Ca3NBi (P63/mmc) | OFR2 | enthalpy of formation -1.1 eV per atom
Al4O4I3Br (Cm) | r²SCAN+D3(BJ) | computed direct band gap 2.461 eV
NaKBr2 (Fm-3m) | DFT-PBEsol (remark: doubtful: two programs disagree under PBEsol) | static dielectric constant ε_0 18
HfInS2 (R-3m) | DFT-HSE06 (remark: doubtful: it includes the strain energy of another functional's geometry) | enthalpy of formation -1.3 eV per atom